Computed values

Task: estimate the harmonic transition-state theory on rev-vdW-DF2 result for O elimination from cyclo[CH(O)CHCHCHCHCH]* to give C6H6* and O* on the (110) facet of Mo (remark: this method missed its lab check on barriers).
Answer: log10 of the forward rate constant in s⁻¹ at 200 °C 11.5, log10 of the forward rate constant in s⁻¹ at 300 °C 11.8, log10 of the forward rate constant in s⁻¹ at 400 °C 12.0 and log10(k_rev/s⁻¹) at 300 °C, per site at unit coverages -5.5

Task: estimate the harmonic transition-state theory on rev-vdW-DF2 result for the decomposition of chemisorbed or physisorbed CoH(PF2)(PF3)2 to surface-bound Co(PF2)(PF3)2 and H on Al/Co-terminated CoAl(110) (remark: this method missed its lab check on barriers; the program warned about an electronic state).
Answer: log10 of the forward rate constant in s⁻¹ at 200 °C 12.4, log10 of the forward rate constant in s⁻¹ at 300 °C 12.6, log10 of the forward rate constant in s⁻¹ at 400 °C 12.7 and log10(k_rev/s⁻¹) at 300 °C, per site at unit coverages 10.3

Task: estimate the harmonic transition-state theory on optB88-vdW//rev-vdW-DF2 result for the reaction SiBr2CH3* → CH3* + SiBr2* on Si/Ti-terminated C54-TiSi2(131) (axes a < b < c) (remark: the same calculation in rev-vdW-DF2 missed its lab check on barriers; only an estimate, as no saddle converged; a reactant or product has no intact minimum).
Answer: log10 of the forward rate constant in s⁻¹ at 200 °C -1.8, log10 of the forward rate constant in s⁻¹ at 300 °C 0.9 and log10 of the forward rate constant in s⁻¹ at 400 °C 2.7

Task: estimate the harmonic transition-state theory on RPBE//rev-vdW-DF2 result for the reaction CNH* → NH* + C* on Rh(111) precovered with 4.0 C per nm² (1.01 nm² cell) (remark: the barrier may be too high, as the path starts above the reactants' lowest state; the layer rearranges into a higher form than its reference, and a lower one may exist).
Answer: log10 of the forward rate constant in s⁻¹ at 200 °C -10.9, log10 of the forward rate constant in s⁻¹ at 300 °C -6.9 and log10 of the forward rate constant in s⁻¹ at 400 °C -4.1

Task: estimate the harmonic transition-state theory on r2SCAN+rVV10//rev-vdW-DF2 result for the reaction cyclo[CCHCH2CH(O)CHCH]* + O* → cyclo[CCHCHCH(O)CHCH]* + OH* on Ru(10-15) (remark: the same calculation in rev-vdW-DF2 missed its lab check on barriers).
Answer: log10 of the site-normalized forward rate constant in s⁻¹ at unit coverages, 200 °C -5.5, log10 of the site-normalized forward rate constant in s⁻¹ at unit coverages, 300 °C -2.2, log10 of the site-normalized forward rate constant in s⁻¹ at unit coverages, 400 °C 0.1 and log10(k_rev/s⁻¹) at 300 °C, per site at unit coverages -3.9

Task: estimate the harmonic transition-state theory on RPBE//rev-vdW-DF2 result for the elementary step cyclo[CCCH2CH2CCHCH2CH2]* → cyclo[CCCH2CH2CHCCH2CH]* + H* on the Ir(211) surface.
Answer: log10 of the forward rate constant in s⁻¹ at 200 °C 5.1, log10 of the forward rate constant in s⁻¹ at 300 °C 6.5, log10 of the forward rate constant in s⁻¹ at 400 °C 7.5 and log10(k_rev/s⁻¹) at 300 °C, per site at unit coverages 4.0

Task: estimate the harmonic transition-state theory on r2SCAN+rVV10//rev-vdW-DF2 result for the surface reaction hfac(ads) → CF3C(O)CC(CF3)O(ads) + H(ads) on Cu(111) (hfac: hexafluoroacetylacetonate) (remark: the same calculation in rev-vdW-DF2 missed its lab check on barriers).
Answer: log10 of the forward rate constant in s⁻¹ at 200 °C 1.8, log10 of the forward rate constant in s⁻¹ at 300 °C 3.6, log10 of the forward rate constant in s⁻¹ at 400 °C 4.9 and log10(k_rev/s⁻¹) at 300 °C, per site at unit coverages 5.3

Task: estimate the harmonic transition-state theory on optB88-vdW//rev-vdW-DF2 result for *SiH2F2 → *SiHF2 + *H over W(110) (remark: the same calculation in rev-vdW-DF2 missed its lab check on barriers; it probably has a faster way to split).
Answer: log10 of the forward rate constant in s⁻¹ at 200 °C 12.3, log10 of the forward rate constant in s⁻¹ at 300 °C 12.4, log10 of the forward rate constant in s⁻¹ at 400 °C 12.5, log10(k_rev/s⁻¹) at 300 °C, per site at unit coverages 11.0 and log10 of the probability of reaction per surface impingement from the gas at 300 °C 0.0

Task: estimate the harmonic transition-state theory on r2SCAN+rVV10//rev-vdW-DF2 result for CHNC(CH3)NC* + O* -> CNC(CH3)NC* + OH* on Ni (111) (remark: the same calculation in rev-vdW-DF2 missed its lab check on barriers).
Answer: log10 of the site-normalized forward rate constant in s⁻¹ at unit coverages, 200 °C 4.8, log10 of the site-normalized forward rate constant in s⁻¹ at unit coverages, 300 °C 6.4, log10 of the site-normalized forward rate constant in s⁻¹ at unit coverages, 400 °C 7.6 and log10(k_rev/s⁻¹) at 300 °C, per site at unit coverages -0.4

Task: estimate the harmonic transition-state theory on optB88-vdW//rev-vdW-DF2 result for Rh(C2H5)F3* → RhF3* + C2H5* on Al/Rh-terminated RhAl(110) (remark: the same calculation in rev-vdW-DF2 missed its lab check on barriers).
Answer: log10 of the forward rate constant in s⁻¹ at 200 °C -0.5, log10 of the forward rate constant in s⁻¹ at 300 °C 2.1, log10 of the forward rate constant in s⁻¹ at 400 °C 4.0 and log10(k_rev/s⁻¹) at 300 °C, per site at unit coverages 13.1

Q: What does harmonic transition-state theory on optB88-vdW//rev-vdW-DF2 give for C2H2* → CHC* + H* on Si-terminated TiSi(210) (b < c < a) (remark: the same calculation in rev-vdW-DF2 missed its lab check on barriers)?
A: The log10 of the forward rate constant in s⁻¹ at 200 °C is 0.2, the log10 of the forward rate constant in s⁻¹ at 300 °C is 2.5, the log10 of the forward rate constant in s⁻¹ at 400 °C is 4.1, the log10(k_rev/s⁻¹) at 300 °C, per site at unit coverages is 6.7 and the log10 of the probability of reaction per surface impingement from the gas at 300 °C is 0.0.

Q: What does harmonic transition-state theory on rev-vdW-DF2 give for the reaction HCl* → Cl* + H* on Co/Si-terminated CoSi2(110) (remark: this method missed its lab check on barriers)?
A: The log10 of the forward rate constant in s⁻¹ at 200 °C is 11.8, the log10 of the forward rate constant in s⁻¹ at 300 °C is 11.8, the log10 of the forward rate constant in s⁻¹ at 400 °C is 11.8, the log10(k_rev/s⁻¹) at 300 °C, per site at unit coverages is 3.6 and the log10 of the probability of reaction per surface impingement from the gas at 300 °C is -0.4.

Q: What does harmonic transition-state theory on rev-vdW-DF2 give for the reaction Cu(acac)2* → Cu(CH3C(O)CHC(CH2)O)(acac)* + H* on Al-terminated θ-CuAl2(001) precovered with 5.5 CH3 per nm² (1.83 nm² cell, acac: acetylacetonate) (remark: this method missed its lab check on clean surfaces' barriers; a bond is so stretched that an adsorbate may be little more than its pieces; the layer rearranges into a higher form than its reference, and a lower one may exist; the surface itself rearranges; may be too fast, as any rise to the separated fragments isn't counted)?
A: The log10 of the forward rate constant in s⁻¹ at 200 °C is 3.8, the log10 of the forward rate constant in s⁻¹ at 300 °C is 5.4 and the log10 of the forward rate constant in s⁻¹ at 400 °C is 6.5.

Task: estimate the harmonic transition-state theory on r2SCAN+rVV10//rev-vdW-DF2 result for the reaction Ti(CH3CH(CH3)O)4* + H* → Ti(CH3CH(CH3)O)3* + CH3CH(CH3)OH* on Al-terminated Al3Ti(110) (remark: the same calculation in rev-vdW-DF2 missed its lab check on barriers; the saddle is only one stage's, and another may be higher; DFT didn't follow the whole path).
Answer: log10 of the site-normalized forward rate constant in s⁻¹ at unit coverages, 200 °C -7.1, log10 of the site-normalized forward rate constant in s⁻¹ at unit coverages, 300 °C -3.4, log10 of the site-normalized forward rate constant in s⁻¹ at unit coverages, 400 °C -0.8 and log10(k_rev/s⁻¹) at 300 °C, per site at unit coverages 3.5

Q: What does harmonic transition-state theory on optB88-vdW//rev-vdW-DF2 give for decomposition of surface-bound CHCHCHC to surface CHCHCH and a C adatom on Si-terminated tetragonal MoSi2(112) (remark: the same calculation in rev-vdW-DF2 missed its lab check on barriers)?
A: The log10 of the forward rate constant in s⁻¹ at 200 °C is -6.8, the log10 of the forward rate constant in s⁻¹ at 300 °C is -3.4 and the log10 of the forward rate constant in s⁻¹ at 400 °C is -0.9.

Q: What does harmonic transition-state theory on r2SCAN+rVV10//rev-vdW-DF2 give for the decomposition CH3C(CH2)NCCHN* → CH2C(CH2)NCCHN* + H* over Ni-terminated δ-Ni2Si(100), indexed with b < a < c (remark: the same calculation in rev-vdW-DF2 missed its lab check on barriers)?
A: The log10 of the forward rate constant in s⁻¹ at 200 °C is 6.4, the log10 of the forward rate constant in s⁻¹ at 300 °C is 7.5, the log10 of the forward rate constant in s⁻¹ at 400 °C is 8.2 and the log10(k_rev/s⁻¹) at 300 °C, per site at unit coverages is 8.7.

Task: estimate the harmonic transition-state theory on optB88-vdW//rev-vdW-DF2 result for the decomposition step of surface-bound cyclic CH2CH2CH2CH2CH2CH2 to cyclic CH2CH2CH2CH2CH2CH plus adsorbed H on N/Ti-terminated TiN(100) (remark: the same calculation in rev-vdW-DF2 missed its lab check on barriers).
Answer: log10 of the forward rate constant in s⁻¹ at 200 °C -3.7, log10 of the forward rate constant in s⁻¹ at 300 °C -1.1, log10 of the forward rate constant in s⁻¹ at 400 °C 0.8, log10(k_rev/s⁻¹) at 300 °C, per site at unit coverages 7.1 and log10 of the probability of reaction per surface impingement from the gas at 300 °C -11.2

Task: estimate the harmonic transition-state theory on RPBE//rev-vdW-DF2 result for the reaction PF2* → PF* + F* on Ni/Si-terminated NiSi(111) (remark: the surface itself rearranges).
Answer: log10 of the forward rate constant in s⁻¹ at 200 °C 6.0, log10 of the forward rate constant in s⁻¹ at 300 °C 7.1, log10 of the forward rate constant in s⁻¹ at 400 °C 7.9 and log10(k_rev/s⁻¹) at 300 °C, per site at unit coverages -5.3

Task: estimate the harmonic transition-state theory on RPBE//rev-vdW-DF2 result for Mo(NH3)* decomposition to Mo(NH2)* + H* over Mo/N-terminated β-Mo2N(001) (remark: the barrier may be too low, as DFT didn't follow the whole path).
Answer: log10 of the forward rate constant in s⁻¹ at 200 °C 5.3, log10 of the forward rate constant in s⁻¹ at 300 °C 6.5, log10 of the forward rate constant in s⁻¹ at 400 °C 7.3 and log10(k_rev/s⁻¹) at 300 °C, per site at unit coverages 4.7